First-principles data

With r²SCAN+rVV10, we obtain for polar orthorhombic (Pca21) HfO₂ with Yb on 6.25% of the cation sites and compensating vacancies on 1.56% of the O sites (stress-free, one quasi-random Hf30Yb2O63 cell) a mean Born effective charge of Yb of 3.86 e, a mean Born effective charge of Hf of 5.17 e and a mean Born effective charge of O of -2.58 e.